DFT results

According to binary-encounter-Bethe (BEB) theory on Hartree-Fock orbitals with an ωB97M-V threshold, gaseous Zr(OEt)4 (name: tetraethoxozirconium) (remark: not checked against measurements; Hartree-Fock's electronic state may differ from DFT's) has a total electron ionization (EI) cross-section maximum of 31.6 Å² and an electron energy at the ionization cross section maximum of 82 eV.
According to binary-encounter-Bethe (BEB) theory on Hartree-Fock orbitals with an ωB97M-V threshold, gaseous CuCl(OH) (name: chloro(hydroxo)copper) (remark: not checked against measurements; Hartree-Fock's electronic state may differ from DFT's) has a total electron ionization (EI) cross-section maximum of 7.89 Å² and an electron energy at the ionization cross section maximum of 83 eV.
At the binary-encounter-Bethe (BEB) theory on Hartree-Fock orbitals with an ωB97M-V threshold level, gaseous thd (name: the neutral radical of the 2,2,6,6-tetramethyl-3,5-heptanedionato ligand) shows a total electron ionization (EI) cross-section maximum of 27.5 Å².
According to binary-encounter-Bethe (BEB) theory on Hartree-Fock orbitals with an ωB97M-V threshold, gaseous ZnCl2(OH2) (name: aquadichlorozinc) (remark: not checked against measurements) has a total electron ionization (EI) cross-section maximum of 11.2 Å² and an electron energy at the ionization cross section maximum of 76 eV.
At the binary-encounter-Bethe (BEB) theory on Hartree-Fock orbitals with an ωB97M-V threshold level, gaseous SnF2(NH2)2 (name: diamidodifluorotin) (remark: not checked against measurements) shows a total electron ionization (EI) cross-section maximum of 9.41 Å² and an electron energy at the ionization cross section maximum of 92 eV.
According to binary-encounter-Bethe (BEB) theory on Hartree-Fock orbitals with an ωB97M-V threshold, gaseous GaMe2(OtBu) (name: (tert-butoxo)dimethylgallium) (remark: not checked against measurements) has a total electron ionization (EI) cross-section maximum of 20.6 Å² and an electron energy at the ionization cross section maximum of 78 eV.
According to binary-encounter-Bethe (BEB) theory on Hartree-Fock orbitals with an ωB97M-V threshold, gaseous SnCl3(NHtBu) (name: (tert-butylamido)trichlorotin) (remark: not checked against measurements) has a total electron ionization (EI) cross-section maximum of 24.1 Å² and an electron energy at the ionization cross section maximum of 74 eV.
At the binary-encounter-Bethe (BEB) theory on Hartree-Fock orbitals with an ωB97M-V threshold level, gaseous HfCl2(OiPr) (name: dichloro(isopropoxo)hafnium) (remark: not checked against measurements; Hartree-Fock's electronic state may differ from DFT's) shows a total electron ionization (EI) cross-section maximum of 19.1 Å² and an electron energy at the ionization cross section maximum of 75 eV.
According to binary-encounter-Bethe (BEB) theory on Hartree-Fock orbitals with an ωB97M-V threshold, gaseous RhCp(thf) (name: (cyclopentadienyl)(tetrahydrofuran)rhodium) (remark: not checked against measurements; Hartree-Fock's electronic state may differ from DFT's) has a total electron ionization (EI) cross-section maximum of 28.9 Å² and an electron energy at the ionization cross section maximum of 76 eV.
At the binary-encounter-Bethe (BEB) theory on Hartree-Fock orbitals with an ωB97M-V threshold level, gaseous ZnBr (name: zinc monobromide) (remark: not checked against measurements) shows a total electron ionization (EI) cross-section maximum of 7.36 Å² and an electron energy at the ionization cross section maximum of 62 eV.
At the binary-encounter-Bethe (BEB) theory on Hartree-Fock orbitals with an ωB97M-V threshold level, gaseous SiOBr2 (name: dibromooxosilicon) (remark: not checked against measurements) shows a total electron ionization (EI) cross-section maximum of 10.9 Å² and an electron energy at the ionization cross section maximum of 72 eV.
At the binary-encounter-Bethe (BEB) theory on Hartree-Fock orbitals with an ωB97M-V threshold level, gaseous Zn(nBu) (name: butylzinc) (remark: not checked against measurements) shows a total electron ionization (EI) cross-section maximum of 14.1 Å² and an electron energy at the ionization cross section maximum of 72 eV.